Calculated properties

Al4Te3S3 in Cm, no. 8 by PET-OMat-S (machine-learned potential) => heat of formation -0.8 eV/atom
Sr-åkermanite (strontium magnesium disilicate) in P-42_1m, no. 113 by DFT-PBEsol => heat of formation -3.1 eV/atom; vs experiment: formation enthalpy -921.74 kcal/mol (298 K)